PBEsol on HSE06 geometries run on rutile SnO2 (P42/mnm), Ta on Sn's site next to Zn on Sn's site, charge 0, spin 1/2, about Cs symmetry, nucleus: Ta with 6 O at 1.86 to 2.09 Å, part of the defect, 4.92 Å from the atom with the most spin (remark: transition-metal guests' couplings missed their lab check; the PAW potential made test molecules' isotropic parts too large; the isotropic part lacks core polarization) finished: isotropic hyperfine interaction parameter for tantalum-181 = -1.09 MHz